{"compound": "isolated Nb adatom on Pt(100)", "method": "r2SCAN+rVV10", "d_min(adatom–Pt) at the saddle point of the lowest-energy hopping path [Å]": 2.28, "elevation above the unadsorbed surface's outermost atom at the activated state of the easiest hop [Å]": 1.64, "atoms-in-molecules (AIM) charge at the saddle point of the minimum-barrier hop [e]": 1.35, "size of the adatom's Hirshfeld spin moment at the activated state of the easiest hop [Bohr magnetons]": 0.00}